First-principles data

revTPSS gives orthorhombic yttrium aluminum indium nitride YAl₂InN₄ (Cmmm, No. 65) (remark: doubtful: the cell and its end members may not have kept one structure) an energy of mixing ΔE_mix (reference states: YAl₃N₄ and YIn₃N₄, both in space group Cmmm) of 208.3 meV atom⁻¹.